Simulation summary

Q: What does PBEsol+D3(BJ) give for a (11-20) slab of Ca2LaBiO6 [R-3] (t_film = 12.0 Å)?
A: The ionization potential is 5.36 eV.

Task: estimate the HSEsol result for a sheet of VTeSe4 [C2/m] (2 layers).
Answer: ionization potential 5.76 eV

Task: estimate the optPBE-vdW result for a (101) slab of Ba3In2O4S2 [I4/mmm] (t_film = 8.4 Å).
Answer: ionization potential 4.86 eV

Q: What does vdW-DF3-opt1 give for a sheet of ZrSHBr [R3m] (2 layers) (remark: doubtful)?
A: The ionization potential is 6.86 eV.

Task: estimate the r²SCAN+rVV10 result for a (11-20) slab of MgSc2MnO6 [R-3] (t_film = 10.5 Å).
Answer: ionization potential 5.98 eV

Task: estimate the rMS-RPBEl result for a two-dimensional (2D) nanosheet of Mg2SeI2 [R-3m] (1 monolayer).
Answer: ionization potential 6.15 eV

Task: estimate the TASK result for the (110) surface of Li4UO5 [I4/m] (4.7 Å film).
Answer: ionization potential 5.21 eV

Task: estimate the r²SCAN+rVV10 result for the (001) surface of scheelite-type BaMoO4 [I41/a] (12.6 Å film).
Answer: ionization potential 7.13 eV

Task: estimate the DFT-LDA result for a two-dimensional (2D) nanosheet of CaPb2Br6.
Answer: ionization potential 7.06 eV

Task: estimate the hybrid DFT (HSE06) result for the (110) surface of Cd4SnS5 [I4/mmm] (10.9 Å film).
Answer: ionization potential 4.79 eV

Q: What does PBEsol+D3 give for a two-dimensional (2D) nanosheet of InGa5TeSe5 [Cm] (2-layer) (remark: doubtful)?
A: The ionization potential is 5.12 eV.

Q: What does r²SCAN+D4 give for a (11-20) slab of CaCu2S2 [P-3m1] (t_film = 7.7 Å)?
A: The ionization potential is 3.99 eV.

Q: What does HISS give for a (001) slab of KNaZnSe2 (thickness ≈ 8 Å, indices referred to the ordered cell, O substituted for the outermost Se)?
A: The ionization potential is 4.73 eV.

Task: estimate the DFT (r2SCAN) result for a (11-20) slab of LiAuH2 [R-3m] (t_film = 11.0 Å).
Answer: ionization potential 4.90 eV

Q: What does AM05 give for a (110) slab of CaZnP [C2/m] (t_film = 3.7 Å)?
A: The ionization potential is 3.48 eV.

Task: estimate the r²SCAN+rVV10 result for a two-dimensional (2D) nanosheet of MgSnSi2O6 [R3] (3-layer) (remark: doubtful).
Answer: ionization potential 2.61 eV